formula  symmetry  functional  shear modulus [GPa]  E [GPa]
Sc₄AsS₃  I4/mmm, no. 139  DFT (PBEsol)  60  151.7